First-principles data

1. Ta₄NiAl (P4/mcc): rev-vdW-DF2 near-Fermi-level density of states (DOS, window half-width ≈ 0.4 eV) 0.763 states/eV per atom
2. purple gold (AuAl₂), vanadium-on-Au substitution, site fraction 1/8: PET-OMat-S (machine-learned potential) substitution energy E_sub 2.6 eV
3. CaMg₃(10-11) slab (P6₃/mmc), 7.9-Å-thick slab: DFT-PBEsol surface energy 0.7 J m⁻²
4. NbV₆Mo₂ (C2/m): GAM near-Fermi-level density of states (DOS, window half-width ≈ 0.2 eV) 1.301 states/eV per atom
5. Ga₄N₃As (Pm), neutral vacancy on the Ga sublattice (VGa) (site 7 of 8), 32 atoms per supercell: DFT-r2SCAN maximum change in position of a host atom 2.320 angstrom
6. PtPd8Zn2 (C2/m), (100) surface, 13.4 Å film: mBEEF WF 4.6 eV
7. SrHN (Pnma), (010) surface, 3.9 Å film: DFT-r2SCAN electron affinity 1.4 eV
8. AgOF, film, in (010) orientation,, around 10 Å in thickness, indices relative to the ordered structure's axes: MGGAC (remark: doubtful: the cell's symmetry or starting geometry may have kept it from a lower structure) E_vac − E_VBM 5.9 eV
9. MnFeBr4 (R-3m), S substituting for Br (next to 3 Mn), 1 in 16: DFT-r2SCAN (remark: doubtful: the cells may be in different spin or electronic states, so their differences needn't come from the stated change) near-Fermi-level density of states (DOS, window half-width ≈ 0.4 eV) 0.400 states/eV per atom, spin polarization near the Fermi level -26.62 %
10. WPd₃ (I4/mmm), Li-on-Pd substitution (LiPd) (site 2 of 2), 6.67% Li substitution: DFT-r2SCAN cell length a 3.831 angstrom, cell parameter along the c axis 8.042 angstrom, ⟨d⟩ from the doped site to its 12 NNs 2.738 angstrom, atomic volume change ΔΩ/Ω_0 -0.557 %
11. Au₅AgZn₄(110) slab (P4/mmm), 6.4-Å-thick slab: DFT-PBEsol WF 4.8 eV
12. Zn₄Ga₆Al₅In (C2/m): DFT-r2SCAN mean atomic volume 17 A^3/atom